Simulation summary

Crystal & Space group & Theory & Remark & Energy of mixing from MgYRh2Sn2 and MgYRh2Si2 in the P-3m1 structure [meV/atom] \\
\hline
Mg2Y2Rh4Sn3Si & Cm & HSE06 & doubtful: it includes the strain energy of another functional's geometry & 0.980 \\
Mg2Y2Rh4SnSi3 & Cm & BEEF-vdW & doubtful: it includes the strain energy of another functional's geometry & 5.871 \\